First-principles data

Calculations on cubic Mn2CoAl in F-43m, cubic with r2SCAN meta-GGA yield a magnetic moment of 2.00 μB/atom. In the lab, it shows a saturation moment per atom of 0.5 μB (inverse Heusler). Calculations on rhombohedral LiSmTeSe in R3m, rhombohedral (SL with (m, n) = (1, 1)) with r2SCAN meta-GGA (remark: doubtful: the run may have ended in a false, metastable or unconverged electronic or spin state) yield a magnetic moment of 1.27 μB/atom. Calculations on Fe2Ni5Pd5 in Pmmm (1 + 1 superlattice) with r2SCAN meta-GGA yield a magnetic moment of 0.99 μB/atom. With DFT (PBEsol), we obtain for Fe2CoGa in F-43m a magnetic moment of 1.25 μB/atom. Experiment gives Fe2CoGa (L2_1, Fm-3m) a saturation moment per atom of 1.27 μB. Calculations on GdInO3 in P3m1 (1 + 1 superlattice) with TASK yield a magnetic moment of 1.40 μB/atom. With HSE06 hybrid DFT, we obtain for TmPtSb in F-43m (remark: doubtful: the run may have ended in a false, metastable or unconverged electronic or spin state) a magnetic moment of 0.63 μB/atom. Calculations on tetragonal Fe2CoPdNi4 in P4/mmm, tetragonal (SL with (m, n) = (1, 1)) with HSE06 hybrid DFT yield a magnetic moment of 1.44 μB/atom. With DFT (PBEsol), we obtain for tetragonal VFeNiPt in P4/mmm, tetragonal (SL with (m, n) = (1, 1)) (remark: doubtful) a magnetic moment of 0.22 μB/atom. Calculations on tetragonal Pd2Pt2NiCu3 in P4mm, tetragonal (SL with (m, n) = (1, 1)) with mBEEF yield a magnetic moment of 0.22 μB/atom. Calculations on hexagonal CeAuGe in P6_3mc, hexagonal with DFT (PBEsol) yield a magnetic moment of 0.33 μB/atom. With DFT (PBEsol), we obtain for orthorhombic FeNi5 in Cmmm, orthorhombic a magnetic moment of 0.96 μB/atom. With HSE06 hybrid DFT, we obtain for tetragonal CoCuF4 in P-42_1m, tetragonal (SL with (m, n) = (2, 2)) a magnetic moment of 0.67 μB/atom. With DFT-LDA, we obtain for tetragonal MoRh2Al3 in P4/mmm, tetragonal a magnetic moment of 0.00 μB/atom. With HSE06 hybrid DFT, we obtain for triclinic MgMnMo2O8 in P-1, triclinic (SL with (m, n) = (2, 2)) (remark: not the ground state) a magnetic moment of 0.42 μB/atom. Calculations on TiCo2Al2 in R3m with optPBE-vdW yield a magnetic moment of 0.22 μB/atom. Calculations on Co2Ir2Rh in P4/n (2 + 2 superlattice) with r2SCAN meta-GGA yield a magnetic moment of 0.92 μB/atom.